DFT results

Q: What does r2SCAN give for Al substituting for In (next to 1 As and 5 P) in In3P2As [I4/mmm] (1 in 15)?
A: The a is 3.919 Å, the unit-cell parameter c is 16.58 Å, the ⟨d⟩ from the doped site to its 6 NNs is 2.622 Å and the change in average atomic volume is -1.362 %.

Q: What does PBEsol give for a neutral Hg interstitial in Hg3Zn3Se5Te [P3m1] (36-atom cell)?
A: The maximum host-atom displacement is 1.662 Å.

Task: estimate the PBEsol result for a (10-10)-oriented Ge3Sn surface [P-3m1, No. 164] (10.8 Å film, hydrogen-capped).
Answer: surface energy referenced to the bulk and molecular H2 0.327 J m⁻²

Task: estimate the MACE-MPA-0 (machine-learned potential) result for beta-Y2Si2O7 [C2/m, No. 12].
Answer: E_f -3.4 eV atom⁻¹

Task: estimate the r2SCAN result for the (11-20) surface of wurtzite MgTe [P63mc] (6.8 Å film).
Answer: computed minimum direct band gap 3.327 eV
As measured, bulk MgTe (β, wurtzite, P63mc) has a band gap of 3.49 eV (direct).

Q: What does PBEsol give for Cs4H4Se3SO16 [P1]?
A: The E_f is -1.3 eV atom⁻¹.

Task: estimate the PBEsol result for alpha-quartz SiO2 [P3121, No. 152].
Answer: E_f -2.9 eV atom⁻¹
When it is measured, the formation enthalpy is -911 kJ/mol, or -3.15 eV/atom (α-quartz, 298 K).

Q: What does SevenNet-l3i5+D3(BJ) (machine-learned potential) give for a neutral missing Ga atom (V_Ga) in cubic GaAs (32-atom cell, Ga-rich)?
A: The formation energy E_f is 2.1 eV.

Q: What does PBEsol give for AgCuClBr [P3m1, No. 156]?
A: The effective mass of electrons is 0.14 m0.

Q: What does PBEsol give for Zr2CN [Pm, No. 6]?
A: The D(E) averaged from about 0.4 eV below to about 0.4 eV above EF is 0.352 states/eV per atom.

Task: estimate the WC result for intermetallic MgAg2 [Fd-3m, No. 227].
Answer: D(E) averaged from about 0.4 eV below to about 0.4 eV above EF 0.387 states/eV per atom

Q: What does LAK give for WSnTe2Se2 [P-1, No. 2]?
A: The D(E) averaged from about 0.4 eV below to about 0.4 eV above EF is 0.448 states/eV per atom.

Task: estimate the RPBE result for a (100) surface slab of LaNi2Si2 (lanthanum nickel silicide) (about 8 Å thick (on the ordered crystal's own axes), with Y for the outermost La).
Answer: WF 4.2 eV

Task: estimate the PBEsol result for the (100) surface of LiMnPO4 [I-4] (4.8 Å film).
Answer: average nearest-neighbor distance 1.663 Å, slab thickness between the outermost nuclei 2.679 Å and closest atom–atom distance 1.542 Å

Q: What does PBE+D3(BJ) give for a two-dimensional crystal of NiSe (nickel selenide) [P4/nmm, No. 129] (4 layers)?
A: The D(E) averaged from about 0.2 eV below to about 0.2 eV above EF is 1.160 states/eV per atom.

Task: estimate the HSE06 result for a sheet of Mo3Se4S2.
Answer: computed energy band gap 2.0 eV